When interstitial N in bixbyite In2O3 (space group Ia-3) (charge +2, spin 1/2, about C1 symmetry, nucleus: In with 5 O at 2.09 to 2.23 Å and 1 N at 2.29 Å, 2.29 Å from the atom with the most spin) is calculated with DD-PBE0 on HSE06 geometries, the ¹¹⁵In nuclear quadrupole coupling constant is 129 MHz and the N↑ − N↓ in the atom's Voronoi cell is 0.005 electrons.